* NbPd₁₂In₃ (P4/mmm, tetragonal): r2SCAN meta-GGA average Bader volume of Nb 12.6 Å³, average Bader volume of Pd 16.3 Å³, average Bader volume of In 14.7 Å³